Calculated properties

Formula; Symmetry; Case; Method; Remark; Result
MnCl2(10-14) slab; -; reaction Mn(N2H4)* + N2H4(g) → Mn(N2H4)2* at a top Mn atom (originally bonded to 5 Cl), 1.58 nm² cell; r²SCAN+rVV10; not checked against measurements; ΔE of ligand uptake -1.54 eV
•Si≡Si3 defect near the HfSiO4/Si(001) interface; -; 0.6 Å into the Si from interface 1, the upper (001) face of Si against HfSiO4, total charge -1, reaction: Si-H + H in a bond of the channel → bare Si + H2; HSE06 + transition-state theory with a kT/h prefactor; "one path at one site in one model; the bonds that change differ from those named; an end point may not be fully relaxed; this method missed its lab check"; "common logarithm of the forward rate coefficient in s⁻¹, with zero-point correction, at 125 °C 3.0; common logarithm of the forward rate coefficient in s⁻¹, with zero-point correction, at 400 °C 7.3; log10 k_−1 (k_−1 in s⁻¹, reverse step, ZPE-corrected) at 125 °C 2.7; log10 k_−1 (k_−1 in s⁻¹, reverse step, ZPE-corrected) at 400 °C 7.1"
silicon carbide; F-43m; B interstitial at the C-core 90° Shockley partial dislocation, Burgers vector 1/6⟨112⟩, line along ⟨110⟩, glide plane (111), core structure: glide set, with the double-period reconstruction, one defect per 12.3 Å of line; dielectric-dependent r²SCAN hybrid on r²SCAN geometries; the same calculation in r2SCAN missed its lab check in Si; binding energy to the dislocation (positive = attractive) for a mid-gap Fermi level, charge state +1 at the core and +3 in the bulk 4.64 eV
low-cristobalite SiO2(101) (single-silanol coverage: 4.9 nm⁻²); -; band of the Si-O stretch of OH bonded to Si (2 modes per cell) at the reacting site after the step Hf-O-H* + SiH(NMe2)3 → Hf-O-SiH(NMe2)2* + HNMe2 (earlier: HfCl4 binds at O-H and loses Cl as HCl, then H2O replaces the grafted group's Cl with OH, releasing HCl (three times)), 1.6 nm² cell; DFT (PBEsol); "such values missed their lab check in r2SCAN+rVV10; the product may have lower forms"; intensity-weighted centroid of the harmonic frequencies 953 1/cm
the aqueous cleavage of the Al-N bond of Al(OH)2(H2O)-NH2 (a cluster model of AlN) by H3PO4; -; 3 further explicit waters, etchant at 1 mol/L, an alternative to the lowest path found, a path on which the metal first binds the new group; LC-ωPBE-D3(BJ)/SMD//B3LYP-D4; "this method missed its lab check; the metal has fewer neighbors than in many solids, so may react far more easily than its film; the metal may hold too few waters; ωB97M-V's barriers on metals are below measured ones"; Gibbs free energy of activation ΔG‡ at 25 °C for the greatest climb from the reactants or any previously reached minimum 44.7 kJ mol⁻¹
homogeneous gas-phase protolytic reaction between RuF5 and HI producing RuF4I and HF; -; -; ωB97X-D3(BJ); -; "length of the first reactant's ruthenium–fluorine bond undergoing reaction 1.83 Å; Mayer bond order of the first reactant's reacting ruthenium–fluorine bond 0.89; Hirshfeld charge of Ru in the first reactant 1.02 e; second reactant's reacting H–I bond length 1.61 Å; H-I Mayer BO (reacting bond, reactant 2) 0.99"
bare cubic TaN(100), distorted; -; C atom (bonded to 3 F and C) of intact adsorbed CF3COOH, coverage 0.65 per nm²; r²SCAN ΔSCF on r²SCAN+rVV10 geometries; "its lab check passed, but had no case like this; the thin slab distorts; the surface is metastable, as it has a lower form; the slab is probably too thin, so it may be 0.4 eV off"; C 1s core-level binding energy (CLBE, Fermi-level reference, aligned to one measured peak) 292.00 eV
fluorinated (0001)-oriented alpha-phase Al2O3, fluorine areal density 15.3×10¹⁴ cm⁻²; -; "ligand transfer F* + TiCl4 → Cl* + TiFCl3, which hands Cl to a top Al atom (originally bonded to 3 O and 3 F; already with 2 Cl in place of as many F), 1.37 nm² cell"; RPBE//r²SCAN+rVV10; "r2SCAN+rVV10 missed its lab check on barriers; a higher saddle may lie on the way; a lower path may exist; a surface atom is also pulled from its site; the saddle may be that of another motion"; "ETS − E_intermediate 1.41 eV; transition state energy with respect to the separated reactants 1.53 eV; reverse barrier from the adsorbed products 1.49 eV"
the reaction Rh(CH2CHCH2)(CO)2* + H* → Rh(CO)2* + CH3CHCH2* on Al/Rh-terminated RhAl(110) precovered with 7.9 H per nm²; -; 1.01 nm² cell; rev-vdW-DF2; "this method missed its lab check on clean surfaces' barriers; the barrier may be too low, as DFT didn't follow the whole path; DFT didn't follow the whole path"; ΔE‡ from the separately adsorbed reactants 0.81 eV
CH3N(CH2)CH3 adsorbed on Al-terminated D023-ZrAl3(110); -; -; RPBE//rev-vdW-DF2; the same calculation in rev-vdW-DF2 missed its lab check; formation energy relative to CH4(g), NH3(g) and H2(g) 2.91 eV
slab model of the monoclinic HfO2 (001) surface (P21/c, free-standing, 6 cation layers); -; 2×1 cell, bare, doped with 2 Nd for Hf and 1 O vacancy per 53 Å² cell, dopants in the outermost cation layer; one-shot HSE06 on r²SCAN+rVV10 orbitals and geometries; "the same calculation in r2SCAN+rVV10 missed its lab check; includes a lasting rearrangement of the host; the doped film is only metastable with the dopants in the middle"; E_seg relative to the middle of the film (negative means favorable) -1.405 eV per Nd
clean Mo(110) surface; -; one impact of a neutral 50 eV Ar atom, incident at 75° from the normal, on a line that passes 1.83 Å from Mo at the top and 1.43 Å from Mo at the top, slab at 0 K, depths below the host's highest atom, negative above it; r²SCAN molecular dynamics; one trajectory, not a mean; kinetic energy of the projectile at t = 153.8 fs 48.48 eV
bare NiSi(010), in the setting Pnma, whose b is the shortest axis; -; "surface Ni atom (bonded to 4 Si, and to Cl and W of the adsorbate; 0.3 Å above the adsorbate-free surface's top heavy atom) beside reacted WCl5 (split into Cl4W (on Ni and Si) and Cl (on Si)), coverage 0.89 per nm²"; PBEsol ΔSCF on r²SCAN+rVV10 geometries; "its lab check passed, but had no case like this; the thin slab distorts; the surface is metastable, as it has a lower form; its calibration, in a metal, may not carry over; other products may be lower"; Ni 2p3/2 core-level binding energy (CLBE, Fermi-level reference, aligned to one measured peak) 853.00 eV
an As dangling bond (backed by two Ga and one In) with added OH near the interface of Al2O3 on In0.5Ga0.5As(110); -; 1.0 Å into the In0.5Ga0.5As from interface 2, the lower (110) face of In0.5Ga0.5As against Al2O3; HISS; "one site in one model; one charge is only metastable; a lower structure may be missing; the passivant also bonds to other atoms; the same calculation in HSE06 missed its lab check"; "ε(0/-1) − E_VBM, In0.5Ga0.5As 1.51 eV; ε(0/-2) − E_VBM, In0.5Ga0.5As 1.47 eV; ε(-1/-2) − E_VBM, In0.5Ga0.5As 1.43 eV"
a C vacancy with added 4 H near the interface of nitrided SiO2 on the polar faces of 4H-SiC; -; 3.8 Å into the 4H-SiC from interface 1, the Si face, (0001), of 4H-SiC against nitrided SiO2; TASK; "one site in one model; one charge is only metastable; the same calculation in HSE06 missed its lab check"; defect level (+1/0) above EV of 4H-SiC -0.74 eV
rhodium silicide; Pnma; Na diffusion via vacancies, on Si's site, paired with a vacancy of Si, axes b < a < c; PBEsol on r²SCAN geometries; "not checked against measurements; activation energies built on it missed their lab check"; "migration barrier Em (∥ [010]) 1.15 eV; upper bound on the migration barrier for three-dimensional diffusion 2.07 eV; energy of the highest solute–vacancy exchange transition state above the lowest-energy solute–vacancy pair 0.37 eV"
one H substituting for O in amorphous SnO2; -; -; HSE06 hybrid DFT; "a learned potential made the glass; not checked against measurements; in r2SCAN it would probably ionise first at some sites"; "standard deviation among sites of the lowest single-hop barrier for hydrogen hopping from a metal to a hydroxyl, charge state +1 0.50 eV; site-to-site standard deviation of the lowest H hopping barrier, metal-to-metal hops, q = +1 0.81 eV"
h-BN; P63/mmc; N on B's site next to a vacancy of B, at the measured lattice, charge 0, spin 1/2, about Cs symmetry, nucleus: N with 3 B at 1.44 to 1.49 Å, 2.46 Å from the atom with the most spin; PBEsol on HSE06 geometries; the sign means little, as η is near 1; e²Qq/h (¹⁴N) 0.11 MHz
baddeleyite (zirconia); -; H-Sc pair (H_i–Sc_Zr), charge -1, spin 1/2, about C1 symmetry, nucleus: Zr with 7 O at 2.09 to 2.26 Å, 3.35 Å from the atom with the most spin; DD-PBE0 on HSE06 geometries; this charge is never the stable one; spin density integrated over the atom's Voronoi cell 0.135 electrons
amorphous In-Ga-Zn oxide (In:Ga:Zn = 1:1:4); -; "Zn atom (neighbours O at 1.97, 2.01 and 2.01 Å; H at 1.65 Å; nearest metal Zn at 2.57 Å; 1.65 Å from the defect) at an O vacancy holding one H (charge +1; as H on metal; the missing O was bonded to 1 In and 2 Zn; nearest metals Zn at 1.7 Å, Zn at 1.7 Å, Zn at 2.8 Å, In at 3.0 Å and In at 3.3 Å)"; r2SCAN meta-GGA; "not checked against measurements; a learned potential made the glass; includes a lasting rearrangement of the glass; without the cell's charged background, about 0.2 eV higher per unit of positive charge; with the core hole its sign may differ"; "Zn 1s BE shift (initial state only) vs. mean Zn BE of the defect-free film 0.49 eV; Zn 1s binding energy shift in the initial-state approximation, relative to the same atom without the defect 0.34 eV"
Mo(110)/wz-Al0.67Sc0.33N(0001)/Mo(110) heterostructure under short-circuit conditions; -; 8 cation planes thick, ordered alloy with zigzag chains of the rarer cation, bcc Mo strained to fit the film, abrupt single-domain model, with Pt in place of the metal of the electrode's first plane at its top interface, polarized away from the top interface, planes counted from the interface that the polarization points away from; r²SCAN+rVV10; "not checked against measurements; an electrode reconstructed"; "N(EF) in cation plane 1 0.016 per eV per cation; N(EF) in cation plane 2 0.0038 per eV per cation; N(EF) in cation plane 3 0.00046 per eV per cation; N(EF) in cation plane 4 0.00013 per eV per cation; N(EF) in cation plane 5 0.00028 per eV per cation; N(EF) in cation plane 6 0.0014 per eV per cation"
prereaction complex for gas-phase formation of Ti(CH3O)2Br2 and HBr from Ti(CH3O)Br3 and CH3OH by protonolysis; -; singlet; ωB97M-V//ωB97X-D3(BJ); not checked against measurements; 298 K enthalpy referenced to the isolated reactants -56.7 kJ mol⁻¹
CH2CHNCCH2* dissociation to CH2CNCCH2* + H* on the CoSi2(110) surface exposing both Co and Si; -; -; optB88-vdW//rev-vdW-DF2; "not checked against measurements; the surface itself rearranges"; energy change of the surface reaction, each species adsorbed on its own 0.29 eV
CuAu-I ordered In0.5Ga0.5As; P-4m2; Fe on the Ga site (FeGa), an ordered alloy, in its lowest form at each charge; DD-r²SCAN; not checked against measurements; "(0/-) CTL above the VBM 0.46 eV; linear pressure coefficient of ε(0/-1) − E_VBM 3 meV/GPa; pressure coefficient of the depth of the (0/-1) charge transition level below the conduction band edge 97 meV/GPa"
anatase titanium dioxide; I4_1/amd; Cr on the Ti site (CrTi), net spin 1 μB at charge +3 and 2 μB at charge +2; DD-r²SCAN + one-dimensional multiphonon theory with HSE06 coupling; "the same atoms are lower as another defect; the spin is unsure; the carrier changes its orbital on the way; the host also self-traps holes; from an extrapolated curve; such values missed their lab check badly, and real capture can be far faster"; direct nonradiative multiphonon hole capture cross section at T = 300 K, initial charge state +2 1.5e-17 cm²
α-MoO3(010) (initially bare) after replacement of 5.4 O/nm² with 2 Cl per O; -; reaction O(surface) + Cl2(g) → 2 Cl(surface) + 1/2 O2(g), 1.29 nm² cell; HSE06//r²SCAN+rVV10; "not checked against measurements; a rebuilt layer, which a real surface needn't reach; the slab may be too thin"; average reaction energy from zero to this coverage 0.59 eV
amorphous In-Zn oxide (In:Zn = 1:5); -; "O atom (bonded to 4 Zn; 2.79 Å from the defect) at an O vacancy holding one H (charge -1; as H on metal; the missing O was bonded to 4 Zn; nearest metals Zn at 1.9 Å, Zn at 1.9 Å, Zn at 2.0 Å, Zn at 2.5 Å and In at 3.0 Å)"; r2SCAN meta-GGA; "such values missed their lab check; a learned potential made the glass; it may ionize in a larger cell; metals trap two of the electrons, and in HSE06 such forms are almost never as stable as charge +1"; "¹⁷O NMR quadrupolar coupling parameter C_Q 3.75 MHz; asymmetry ηQ of the quadrupole coupling tensor 0.07"
silicon; -; Ni-S pair (Ni_i–S_Si), charge +2, atom: Ni with 1 S at 2.16 Å and 5 Si at 2.26 to 2.57 Å, part of the defect; HSE06 ΔSCF on r²SCAN geometries; "such values missed their lab check, which had only other elements; one k-point can split like atoms by about 0.3 eV"; Ni 2p XPS chemical shift vs. interstitial Ni (q = 0) 1.11 eV
ordered Hf0.5Zr0.5O2; Cmmm; Pt interstitial defect (Pt_i); HSE06 hybrid DFT; "a further charge may be stable; a lower state may be missing; this method missed its lab check"; maximum stable charge state 4 e
zinc oxide; -; H-Sn pair (H_i–Sn_Zn), net spin 0 μB at charge +3 and 1 μB at charge +2, in a metastable form at charge +3; r2SCAN meta-GGA; "one charge is never the lowest (negative U); the pair isn't bound at some charges; one vibration describes it poorly; such barriers missed their lab check, and real ones can be far lower"; classical barrier for hole capture at charge state +2 (configuration-coordinate diagram) 0.89 eV
slab of hexagonal wurtzite AlN(0001) in contact on both sides with the (0001) surface of short-circuited ruthenium electrodes; -; 8 cation planes thick, hcp Ru strained to fit the film, abrupt single-domain model, with 1 N added for each outermost cation at its top interface, polarized away from the top interface; RPBE on r²SCAN+rVV10 geometries; "not checked against measurements; includes any change in the interface's reconstruction"; ΔE(stoichiometric → N-rich interface), with N taken from N2 at 0 K, uncorrected 1.28 eV per N added
hexagonal lanthanum oxide; -; vanadium on the La site, net spin 1 μB at charge +1 and 2 μB at charge 0; HISS + one-dimensional multiphonon theory with HSE06 coupling; "other routes probably dominate; depends on where the coupling is taken; such values missed their lab check badly, and real capture can be far faster"; electron capture cross section by direct multiphonon emission at 300 K for the defect in charge state +1 2.1e-16 cm²